Computed values

PBEsol gives the (110) face of cubic double perovskite Ba2CaMoO6 (slab thickness = 5.9 Å) an ionization energy of 4.78 eV.